{"formula": "iron antimonate (FeSbO4)", "sg": "Cmmm", "xc": "r2SCAN+U", "MFP above which phonons contribute half of κL at 300 K from the Boltzmann transport equation with r²SCAN+U [nm]": 58.6, "4-phonon to total scattering rate ratio τ_4ph⁻¹/τ_tot⁻¹ for heat-carrying modes (phonon BTE, r2SCAN+U, 300 K) [%]": 4.0}
{"formula": "double perovskite Ba2NiMoO6", "xc": "r2SCAN+U", "MFP above which phonons contribute half of κL at 300 K from the Boltzmann transport equation with r²SCAN+U [nm]": 32.1, "4-phonon to total scattering rate ratio τ_4ph⁻¹/τ_tot⁻¹ for heat-carrying modes (phonon BTE, r2SCAN+U, 300 K) [%]": 7.0}